Relaxed structures from a DFT study of Cd on Si's site at the Lomer edge dislocation in Si (Fd-3m)

They can include metastable forms and reference structures, such as a clean host or a free molecule. Learned potentials proposed many of the starting structures, and made any amorphous part.

The defect in the dipole's cell (CdSi559, charge -1, net moment 1 μB), relaxed in r2SCAN:
560
Lattice="19.118 -19.3038 -1.9265 19.1181 19.3038 1.9234 0 0 15.3992" pbc="T T T"
Si 19.205 -17.246 0
Si 21.22 -15.866 -0.001
Si 17.406 -15.825 0.007
Si 15.893 -11.681 -0.001
Si 19.631 -11.736 -0.001
Si 23.468 -11.736 -0.002
Si 12.126 -11.558 -0.001
Si 25.445 -10.374 -0.001
Si 10.194 -10.294 0
Si 14.049 -10.294 -0.001
Si 17.782 -10.319 -0.001
Si 21.553 -10.343 -0.002
Si 8.273 -6.474 0
Si 12.114 -6.474 -0.001
Si 15.824 -6.311 -0.001
Si 19.528 -6.194 -0.001
Si 23.398 -6.161 -0.003
Si 27.337 -6.063 0.012
Si 31.288 -6.065 0.014
Si 10.193 -5.24 0
Si 6.491 -5.025 0
Si 13.896 -5.024 -0.001
Si 17.574 -4.815 -0.002
Si 21.389 -4.804 -0.004
Si 25.285 -4.729 -0.015
Si 29.313 -4.696 0.03
Si 33.34 -4.73 -0.014
Si 9.003 -1.246 -0.001
Si 11.384 -1.246 0
Si 5.416 -0.765 0.001
Si 14.97 -0.764 -0.001
Si 1.552 -0.706 0.001
Si 18.836 -0.706 0
Si 22.703 -0.658 -0.003
Si 35.922 -0.658 -0.004
Si 26.58 -0.501 -0.009
Si 32.047 -0.501 -0.008
Si 18.849 -18.592 1.923
Si 17.588 -14.476 1.93
Si 21.396 -14.496 1.924
Si 19.537 -13.1 1.927
Si 23.395 -13.137 1.924
Si 15.825 -12.994 1.924
Si 10.194 -9.013 1.924
Si 14.049 -9.01 1.924
Si 17.782 -8.984 1.924
Si 21.552 -8.951 1.923
Si 25.439 -8.95 1.932
Si 29.312 -8.929 1.923
Si 8.262 -7.749 1.925
Si 12.125 -7.748 1.924
Si 15.892 -7.623 1.924
Si 19.625 -7.562 1.923
Si 23.469 -7.567 1.921
Si 27.358 -7.505 1.929
Si 10.193 -3.994 1.924
Si 6.583 -3.723 1.925
Si 13.804 -3.723 1.924
Si 17.386 -3.459 1.923
Si 21.212 -3.433 1.921
Si 25.158 -3.339 1.915
Si 33.467 -3.34 1.916
Si 29.313 -3.117 1.874
Si 8.505 -2.479 1.924
Si 11.882 -2.48 1.925
Si 4.988 -2.099 1.925
Si 15.399 -2.098 1.923
Si 19.194 -2.051 1.923
Si 23.051 -2.016 1.919
Si 35.573 -2.016 1.918
Si 27.044 -1.883 1.892
Si 31.582 -1.883 1.892
Si 7.941 1.895 1.925
Si 12.446 1.895 1.925
Si 3.942 2.022 1.926
Si 16.445 2.023 1.925
Si 20.301 2.057 1.925
Si 24.078 2.121 1.937
Si 34.549 2.123 1.936
Si 27.625 2.474 1.912
Si 31 2.474 1.913
Si 10.193 3.11 1.925
Si 6.046 3.343 1.925
Si 14.34 3.342 1.925
Si 18.286 3.438 1.925
Si 22.101 3.477 1.932
Si 25.701 3.719 1.923
Si 32.924 3.72 1.922
Si 29.313 3.991 1.922
Si 8.257 7.481 1.925
Si 12.131 7.481 1.926
Si 16.038 7.567 1.925
Si 19.876 7.566 1.925
Si 23.612 7.622 1.923
Si 27.38 7.745 1.923
Si 10.194 8.923 1.925
Si 14.061 8.929 1.926
Si 17.953 8.959 1.925
Si 21.724 8.984 1.924
Si 25.457 9.008 1.924
Si 23.682 12.992 1.924
Si 16.109 13.142 1.924
Si 19.978 13.109 1.925
Si 18.117 14.499 1.922
Si 21.931 14.487 1.923
Si 19.198 -17.25 3.848
Si 21.214 -15.869 3.847
Si 17.391 -15.84 3.848
Si 15.892 -11.681 3.849
Si 19.634 -11.732 3.848
Si 12.126 -11.557 3.849
Si 10.194 -10.293 3.849
Si 14.049 -10.294 3.849
Si 17.782 -10.319 3.849
Si 21.554 -10.341 3.848
Si 8.273 -6.474 3.85
Si 12.114 -6.473 3.849
Si 15.826 -6.31 3.849
Si 19.53 -6.193 3.848
Si 23.398 -6.164 3.846
Si 27.35 -6.033 3.839
Si 31.275 -6.034 3.84
Si 10.193 -5.24 3.849
Si 6.49 -5.024 3.849
Si 13.897 -5.024 3.849
Si 17.577 -4.815 3.848
Si 21.394 -4.804 3.847
Si 25.288 -4.734 3.843
Si 33.337 -4.735 3.844
Si 29.313 -4.564 3.832
Si 9.002 -1.246 3.849
Si 11.384 -1.246 3.85
Si 5.411 -0.766 3.85
Si 14.975 -0.765 3.849
Si 1.54 -0.709 3.85
Si 18.847 -0.709 3.848
Si 22.721 -0.666 3.847
Si 35.903 -0.666 3.846
Si 26.666 -0.548 3.836
Si 31.96 -0.548 3.836
Si 7.546 0.544 3.849
Si 12.84 0.544 3.849
Si 3.604 0.668 3.85
Si 16.782 0.668 3.849
Si 20.657 0.712 3.848
Si 24.528 0.77 3.845
Si 34.098 0.771 3.844
Si 28.121 1.245 3.842
Si 30.505 1.245 3.843
Si 25.61 5.021 3.847
Si 33.015 5.022 3.846
Si 29.313 5.236 3.848
Si 23.681 6.309 3.848
Si 27.392 6.471 3.849
Si 31.233 6.472 3.848
Si 21.724 10.32 3.849
Si 25.457 10.293 3.848
Si 17.954 10.35 3.849
Si 16.038 11.736 3.848
Si 19.88 11.741 3.849
Si 23.614 11.68 3.848
Si 22.119 15.844 3.849
Si 18.294 15.87 3.847
Si 20.312 17.252 3.847
Si 23.466 -11.738 3.852
Si 25.442 -10.377 3.854
Si 10.194 4.572 3.85
Si 6.171 4.74 3.85
Si 14.217 4.74 3.851
Si 18.11 4.808 3.85
Si 21.919 4.826 3.855
Si 8.232 6.035 3.85
Si 12.155 6.034 3.851
Si 16.109 6.166 3.851
Si 19.97 6.202 3.852
Si 14.068 10.353 3.859
Si 12.149 11.798 3.857
Si 18.849 -18.592 5.774
Si 17.588 -14.476 5.766
Si 21.393 -14.5 5.772
Si 19.537 -13.101 5.769
Si 23.391 -13.143 5.772
Si 15.825 -12.994 5.773
Si 10.194 -9.013 5.774
Si 14.05 -9.01 5.774
Si 17.783 -8.983 5.773
Si 21.554 -8.951 5.773
Si 25.449 -8.932 5.772
Si 29.312 -8.922 5.773
Si 8.262 -7.748 5.774
Si 12.125 -7.748 5.774
Si 15.893 -7.623 5.774
Si 19.627 -7.561 5.773
Si 23.47 -7.564 5.773
Si 27.376 -7.476 5.772
Si 10.193 -3.994 5.774
Si 6.582 -3.723 5.774
Si 13.805 -3.723 5.774
Si 17.389 -3.459 5.773
Si 21.216 -3.435 5.773
Si 25.165 -3.34 5.772
Si 33.461 -3.341 5.773
Si 29.313 -3.107 5.773
Si 8.505 -2.479 5.774
Si 11.882 -2.48 5.774
Si 4.986 -2.1 5.775
Si 15.401 -2.099 5.773
Si 19.198 -2.052 5.773
Si 23.057 -2.018 5.773
Si 35.567 -2.018 5.772
Si 27.057 -1.888 5.772
Si 31.568 -1.889 5.773
Si 7.939 1.894 5.774
Si 12.448 1.893 5.774
Si 3.938 2.021 5.774
Si 16.449 2.021 5.774
Si 20.308 2.054 5.773
Si 24.104 2.099 5.773
Si 34.521 2.1 5.771
Si 27.624 2.473 5.772
Si 31.001 2.473 5.773
Si 10.193 3.109 5.774
Si 6.044 3.341 5.774
Si 14.343 3.341 5.774
Si 18.291 3.435 5.773
Si 22.116 3.462 5.773
Si 25.703 3.721 5.773
Si 32.922 3.721 5.772
Si 29.313 3.989 5.772
Si 8.257 7.482 5.776
Si 12.131 7.482 5.776
Si 16.04 7.564 5.779
Si 19.873 7.57 5.774
Si 23.614 7.622 5.773
Si 27.381 7.746 5.773
Si 10.194 8.927 5.775
Si 14.063 8.926 5.781
Si 17.952 8.961 5.775
Si 21.724 8.984 5.774
Si 25.457 9.009 5.773
Si 23.68 12.993 5.773
Si 16.109 13.139 5.773
Si 19.975 13.109 5.774
Si 18.112 14.499 5.773
Si 21.928 14.487 5.773
Si 19.204 -17.247 7.698
Si 21.218 -15.868 7.698
Si 17.406 -15.825 7.689
Si 15.893 -11.682 7.698
Si 19.63 -11.737 7.696
Si 23.465 -11.739 7.692
Si 12.126 -11.558 7.698
Si 25.442 -10.378 7.69
Si 10.194 -10.294 7.699
Si 14.049 -10.295 7.698
Si 17.782 -10.32 7.698
Si 21.552 -10.344 7.696
Si 8.273 -6.474 7.699
Si 12.114 -6.473 7.699
Si 15.826 -6.31 7.698
Si 19.53 -6.193 7.698
Si 23.398 -6.164 7.699
Si 27.35 -6.033 7.706
Si 31.275 -6.033 7.706
Si 10.193 -5.24 7.699
Si 6.49 -5.024 7.699
Si 13.897 -5.024 7.699
Si 17.577 -4.815 7.698
Si 21.394 -4.804 7.699
Si 25.288 -4.734 7.702
Si 33.337 -4.735 7.702
Si 29.313 -4.565 7.714
Si 9.002 -1.246 7.699
Si 11.384 -1.246 7.699
Si 5.411 -0.766 7.699
Si 14.975 -0.765 7.698
Si 1.54 -0.709 7.7
Si 18.847 -0.709 7.698
Si 22.721 -0.666 7.699
Si 35.904 -0.666 7.698
Si 26.666 -0.547 7.708
Si 31.96 -0.547 7.708
Si 7.546 0.543 7.699
Si 12.84 0.543 7.699
Si 3.604 0.668 7.7
Si 16.783 0.668 7.698
Si 20.657 0.712 7.698
Si 24.527 0.77 7.7
Si 34.099 0.771 7.699
Si 28.121 1.245 7.702
Si 30.505 1.245 7.703
Si 10.193 4.57 7.699
Si 6.17 4.739 7.699
Si 14.217 4.738 7.699
Si 18.113 4.804 7.698
Si 21.919 4.826 7.692
Si 25.61 5.021 7.698
Si 33.015 5.021 7.698
Si 29.313 5.235 7.697
Si 8.232 6.033 7.699
Si 12.155 6.033 7.699
Si 16.114 6.16 7.699
Si 19.97 6.202 7.695
Si 23.682 6.309 7.697
Si 27.392 6.471 7.697
Si 31.233 6.471 7.696
Si 21.723 10.32 7.698
Si 25.456 10.293 7.698
Si 14.057 10.371 7.7
Si 17.953 10.351 7.7
Si 16.036 11.738 7.7
Si 19.878 11.742 7.699
Si 23.613 11.68 7.698
Si 12.13 11.828 7.7
Si 22.116 15.844 7.699
Si 18.29 15.869 7.699
Si 20.308 17.251 7.698
Si 18.86 -18.591 9.623
Si 17.587 -14.478 9.622
Si 21.397 -14.496 9.622
Si 19.536 -13.102 9.622
Si 23.396 -13.137 9.621
Si 15.826 -12.994 9.623
Si 10.194 -9.014 9.624
Si 14.049 -9.011 9.623
Si 17.782 -8.984 9.623
Si 21.551 -8.953 9.622
Si 25.438 -8.95 9.613
Si 29.312 -8.93 9.622
Si 8.262 -7.75 9.624
Si 12.125 -7.749 9.623
Si 15.892 -7.624 9.623
Si 19.625 -7.562 9.622
Si 23.468 -7.568 9.623
Si 27.357 -7.506 9.615
Si 10.193 -3.994 9.624
Si 6.583 -3.723 9.624
Si 13.804 -3.723 9.623
Si 17.386 -3.459 9.623
Si 21.212 -3.433 9.624
Si 25.158 -3.339 9.629
Si 33.467 -3.34 9.63
Si 8.505 -2.479 9.623
Si 11.882 -2.48 9.624
Si 4.988 -2.099 9.625
Si 15.399 -2.098 9.623
Si 19.194 -2.052 9.624
Si 23.051 -2.015 9.627
Si 35.574 -2.015 9.626
Si 7.941 1.894 9.623
Si 12.446 1.894 9.623
Si 3.942 2.022 9.623
Si 16.446 2.022 9.623
Si 20.302 2.056 9.622
Si 24.077 2.122 9.609
Si 34.548 2.123 9.608
Si 27.626 2.475 9.632
Si 31 2.474 9.632
Si 10.193 3.109 9.623
Si 6.046 3.342 9.623
Si 14.341 3.341 9.624
Si 18.287 3.436 9.624
Si 22.101 3.477 9.615
Si 25.701 3.719 9.623
Si 32.924 3.72 9.622
Si 29.313 3.991 9.622
Si 8.257 7.482 9.622
Si 12.131 7.482 9.622
Si 16.04 7.564 9.62
Si 19.876 7.566 9.622
Si 23.613 7.622 9.622
Si 27.38 7.745 9.622
Si 10.194 8.926 9.623
Si 14.063 8.926 9.618
Si 17.954 8.958 9.623
Si 21.724 8.983 9.622
Si 25.457 9.008 9.622
Si 23.68 12.993 9.623
Si 16.109 13.139 9.626
Si 19.975 13.109 9.624
Si 18.112 14.499 9.625
Si 21.928 14.487 9.624
Si 29.313 -3.114 9.67
Si 27.042 -1.881 9.652
Si 31.583 -1.882 9.653
Si 19.206 -17.245 11.548
Si 21.22 -15.865 11.547
Si 17.401 -15.831 11.548
Si 15.894 -11.681 11.548
Si 19.631 -11.736 11.547
Si 23.468 -11.736 11.547
Si 12.127 -11.558 11.548
Si 25.445 -10.375 11.546
Si 10.194 -10.294 11.549
Si 14.049 -10.294 11.548
Si 17.783 -10.319 11.548
Si 21.553 -10.343 11.547
Si 8.273 -6.475 11.549
Si 12.114 -6.474 11.548
Si 15.824 -6.311 11.548
Si 19.527 -6.194 11.547
Si 23.398 -6.162 11.548
Si 27.336 -6.064 11.533
Si 31.289 -6.064 11.535
Si 10.193 -5.24 11.549
Si 6.491 -5.025 11.549
Si 13.896 -5.025 11.548
Si 17.574 -4.816 11.548
Si 21.389 -4.805 11.55
Si 29.312 -4.696 11.511
Si 9.003 -1.246 11.548
Si 11.384 -1.247 11.549
Si 5.416 -0.765 11.549
Si 14.97 -0.764 11.548
Si 1.551 -0.706 11.549
Si 18.836 -0.706 11.547
Si 22.703 -0.658 11.549
Si 35.921 -0.658 11.548
Si 7.548 0.544 11.549
Si 12.838 0.544 11.549
Si 3.611 0.669 11.549
Si 16.776 0.669 11.548
Si 20.645 0.713 11.548
Si 24.488 0.804 11.527
Si 34.137 0.805 11.526
Si 10.193 4.571 11.548
Si 6.171 4.74 11.548
Si 14.216 4.739 11.548
Si 18.109 4.808 11.548
Si 21.92 4.824 11.547
Si 25.608 5.021 11.548
Si 33.017 5.021 11.548
Si 29.313 5.238 11.547
Si 8.232 6.035 11.548
Si 12.155 6.034 11.548
Si 16.109 6.166 11.548
Si 19.971 6.201 11.548
Si 23.68 6.309 11.548
Si 27.391 6.471 11.547
Si 31.234 6.471 11.546
Si 17.955 10.349 11.548
Si 21.724 10.319 11.547
Si 25.457 10.292 11.547
Si 14.068 10.353 11.54
Si 19.88 11.741 11.548
Si 23.614 11.679 11.547
Si 12.148 11.798 11.543
Si 22.119 15.844 11.548
Si 20.312 17.252 11.549
Si 25.284 -4.729 11.559
Si 33.341 -4.73 11.56
Si 26.578 -0.499 11.552
Si 32.048 -0.5 11.553
Si 28.116 1.228 11.551
Si 30.51 1.228 11.552
Si 16.039 11.735 11.55
Si 18.294 15.87 11.55
Si 18.861 -18.59 13.473
Si 17.587 -14.478 13.474
Si 21.397 -14.496 13.473
Si 19.536 -13.102 13.473
Si 23.396 -13.137 13.472
Si 15.826 -12.994 13.473
Si 10.194 -9.014 13.474
Si 14.049 -9.011 13.473
Si 17.783 -8.984 13.473
Si 21.553 -8.952 13.472
Si 25.445 -8.941 13.472
Si 29.312 -8.932 13.472
Si 8.262 -7.749 13.474
Si 12.125 -7.749 13.473
Si 15.892 -7.623 13.473
Si 19.626 -7.561 13.473
Si 23.469 -7.566 13.472
Si 27.368 -7.497 13.473
Si 10.193 -3.995 13.474
Si 6.588 -3.724 13.474
Si 13.799 -3.724 13.473
Si 17.372 -3.459 13.472
Si 21.178 -3.432 13.472
Si 25.1 -3.307 13.472
Si 33.525 -3.309 13.473
Cd 29.313 -2.873 13.472
Si 8.507 -2.479 13.473
Si 11.879 -2.48 13.474
Si 4.997 -2.099 13.474
Si 15.39 -2.098 13.473
Si 19.173 -2.051 13.473
Si 23.009 -2.022 13.473
Si 35.616 -2.023 13.472
Si 26.91 -1.812 13.47
Si 31.716 -1.812 13.472
Si 7.941 1.895 13.474
Si 12.445 1.895 13.474
Si 3.943 2.023 13.474
Si 16.445 2.023 13.473
Si 20.301 2.058 13.473
Si 24.084 2.115 13.473
Si 34.541 2.116 13.472
Si 27.629 2.475 13.472
Si 30.997 2.474 13.472
Si 10.193 3.11 13.474
Si 6.047 3.343 13.473
Si 14.34 3.342 13.474
Si 18.286 3.438 13.473
Si 22.105 3.472 13.473
Si 25.702 3.717 13.472
Si 32.922 3.718 13.472
Si 29.313 3.993 13.472
Si 8.257 7.481 13.473
Si 12.131 7.481 13.473
Si 16.038 7.566 13.473
Si 19.875 7.566 13.473
Si 23.612 7.622 13.473
Si 27.38 7.745 13.472
Si 10.194 8.923 13.474
Si 14.061 8.929 13.473
Si 17.953 8.959 13.474
Si 21.723 8.984 13.473
Si 25.457 9.008 13.473
Si 23.682 12.992 13.472
Si 16.109 13.141 13.475
Si 19.978 13.109 13.473
Si 18.117 14.499 13.476
Si 21.931 14.487 13.473
Si 7.549 0.545 15.399
Si 12.837 0.545 15.399
Si 3.611 0.67 15.4
Si 16.776 0.67 15.399
Si 20.645 0.714 15.398
Si 24.489 0.803 15.418
Si 34.137 0.805 15.417
Si 28.116 1.227 15.392
Si 30.51 1.227 15.393
Si 10.194 4.572 15.399
Si 6.171 4.74 15.399
Si 14.216 4.739 15.399
Si 18.109 4.808 15.399
Si 21.92 4.825 15.399
Si 25.608 5.021 15.397
Si 33.017 5.021 15.396
Si 29.313 5.238 15.397
Si 8.232 6.035 15.399
Si 12.155 6.034 15.399
Si 16.11 6.165 15.399
Si 19.971 6.201 15.399
Si 23.68 6.309 15.397
Si 27.391 6.471 15.398
Si 31.234 6.471 15.397
Si 17.954 10.35 15.399
Si 21.723 10.32 15.398
Si 25.456 10.292 15.398
Si 14.061 10.362 15.399
Si 16.037 11.736 15.399
Si 19.879 11.742 15.398
Si 23.613 11.68 15.398
Si 12.138 11.807 15.4
Si 22.133 15.843 15.398
Si 18.328 15.872 15.399
Si 20.333 17.253 15.398
